Calculated properties

Compound, Case, Functional, Remark, O K-edge absorption threshold (taken at a cross-section of 0.25 Mb) [eV], O K-edge XAS centroid (528–548 eV) [eV], "X-ray absorption peak energy Ep (O K edge, 1st of 2 peaks) [eV]", Energy position of oxygen K-edge XANES peak 2 of 2 [eV]
amorphous InGaZnO4 of low density (5.53 g/cm³), "O atom (neighbours Ga at 1.82 Å (which has 4 O), Ga at 1.86 Å (5 O), Zn at 2.07 Å (5 O)), defect-free, quenched sample 2, 1 eV broadening, energy scale calibrated to ZnO's measured peak", r2SCAN with half a core hole, such values missed their lab check; a learned potential made the glass, 532.47, 539.22, 536.5, 542.2